Computed values

When Co(0001) deposited on HfSiO<sub>4</sub>(101) is calculated with r2SCAN+rVV10 (remark: this method failed a lab check: a work of adhesion's change between two substrates), the work of separation is 1.39 J/m², the work of adhesion (at most twice the metal's surface energy) is 1.39 J/m² and the contact angle is 117 degrees. We ran r2SCAN with HSE06 band edges on an Au<sub>2</sub>Ga/ZnO(0001) Schottky contact (remark: this method failed its lab check) and found that its electron barrier is 0.22 eV and its hole barrier is 2.28 eV. We ran r2SCAN+rVV10 with HSE06 band edges on ZrSi<sub>2</sub>(010) deposited on Lu<sub>2</sub>WO<sub>6</sub>(101) (remark: this method failed a lab check: a barrier's change between two metals on one substrate) and found that its electron barrier is 0.37 eV and its hole barrier is 4.37 eV. When the InGaSb (In fraction 0.0625)–AlSb heterointerface on InAs<sub>0.6875</sub>Sb<sub>0.3125</sub>(110) is calculated with HSE06+SOC, the electron barrier from the first layer into the second is 0.762 eV, the hole barrier from the first layer into the second is 0.490 eV, the calculated first layer's gap is 0.248 eV and the calculated second layer's gap is 1.501 eV. We ran r²SCAN on a WC/In<sub>2</sub>AsP(001) Schottky contact and found that its interface energy is 2.06 J/m². When Pb(001) deposited on C-terminated WC(0001) is calculated with r2SCAN+rVV10, the work of separation is 2.18 J/m², the work of adhesion (at most twice the metal's surface energy) is 0.93 J/m², the contact angle is 0 degrees and the spacing is 1.74 Å. We ran HSE06+SOC on the SiGe (Ge fraction 0.25)–SiGe (Ge fraction 0.125) heterointerface on Si<sub>0.75</sub>Ge<sub>0.25</sub>(001) and found that its electron barrier from the first layer into the second is -0.103 eV, its hole barrier from the first layer into the second is 0.080 eV, its calculated first layer's gap is 1.020 eV and its calculated second layer's gap is 0.997 eV. When P63/mmc V2GaC(0001) on R-3m RbLuSe2(10-14) is calculated with r2SCAN+rVV10 (remark: this method failed a lab check: work of separation), the work of separation is 1.47 J/m². We ran r2SCAN+rVV10 with HSE06 band edges on Ru(0001) on Al2O3(100) (β-gallia structure) and found that its electron barrier is 2.67 eV. We ran r2SCAN+rVV10 with HSE06 band edges on Fe<sub>4</sub>N(110) deposited on La<sub>2</sub>Hf<sub>2</sub>O<sub>7</sub>(110) (remark: this method failed a lab check: a barrier's change between two metals on one substrate) and found that its electron barrier is 1.76 eV and its hole barrier is 4.15 eV. We ran r2SCAN+rVV10 on Ti(0001) deposited on MgO(110) and found that its spacing is 2.21 Å. When Ti<sub>2</sub>AlC(0001) deposited on Cu<sub>2</sub>CdGeSe<sub>4</sub>(103) is calculated with r2SCAN+rVV10 with HSE06 band edges (remark: this method failed a lab check: a barrier's change between two metals on one substrate), the electron barrier is 0.40 eV and the hole barrier is 0.42 eV. When PrScO<sub>3</sub>(101) on ZnSb(100) is calculated with r2SCAN+rVV10, the work of separation is 0.89 J/m², the shortest distance across is 1.84 Å and the interface dipole is -0.97 eV. When Au(111) deposited on β-silicon nitride-type Si<sub>3</sub>N<sub>4</sub>(10−10) is calculated with r2SCAN+rVV10 with HSE06 band edges, the electron barrier is 4.07 eV. When Si0.65625Ge0.34375/Si0.375Ge0.625 on Si(001) is calculated with HSE06+SOC, the electron barrier from the first layer into the second is 0.112 eV, the hole barrier from the first layer into the second is -0.295 eV, the calculated first layer's gap is 0.875 eV and the calculated second layer's gap is 0.693 eV. When PdTe(0001) on ZrMo<sub>2</sub>(111) is calculated with r2SCAN+rVV10, the work of separation is 3.41 J/m², the shortest distance across is 2.52 Å and the contact potential is -0.02 eV. We ran r²SCAN on a largely disordered NiPb/a-HfO<sub>2</sub> stack, with 7 O/nm² at the interface (remark: a learned potential made the glass) and found that its work function of the parted electrode is 4.239 eV. When a Hf/GaSb(110) Schottky contact is calculated with r²SCAN, the interface energy is 0.13 J/m². When the NdSF(001)/RbNdSe<sub>2</sub>(10-11) heterojunction is calculated with r2SCAN+rVV10 with HSE06 band edges (remark: 4f levels left out), the valence offset (film less substrate) is -0.69 eV and the conduction offset (film less substrate) is -1.14 eV. We ran r²SCAN on crystalline Ta on amorphous HfSiO4 with 4.5 O/nm² between them (remark: a learned potential made the glass) and found that its work function of the parted electrode is 4.581 eV and its unrelaxed work of separation is 1.676 J/m². We ran r2SCAN+rVV10 on Mo(110) on Y2Si2O7(111) (thortveitite structure) and found that its spacing is 1.28 Å. We ran r2SCAN+rVV10 on V<sub>2</sub>AlC(0001) on SnSe(100) (Pnma) (remark: this method failed a lab check: work of separation) and found that its work of separation is 2.85 J/m². We ran r2SCAN+rVV10 with HSE06 band edges on the InSb(110)/NdGaO<sub>3</sub>(001) heterojunction (remark: 4f levels left out) and found that its valence offset (film less substrate) is 3.57 eV and its conduction offset (film less substrate) is -2.02 eV. When NbPd<sub>3</sub>(101) deposited on HfSiO<sub>4</sub>(101) is calculated with r2SCAN+rVV10 with HSE06 band edges (remark: this method failed a lab check: a barrier's change between two metals on one substrate), the electron barrier is 2.09 eV and the hole barrier is 5.20 eV.